{"formula": "melt-quenched amorphous InGaZnO4 (quench rate 3 K/ps)", "case": "O atom (bonded to 3 In; 3.36 Å from the defect) at interstitial H (charge -1; as H on metal; nearest metals Ga at 1.7 Å, Zn at 1.8 Å, Ga at 2.5 Å, In at 2.9 Å and In at 3.2 Å)", "xc": "LAK on r²SCAN geometries", "remark": "such values missed their lab check; a learned potential made the glass; usually not the lowest form at this charge", "¹⁷O C_Q [MHz]": 3.35}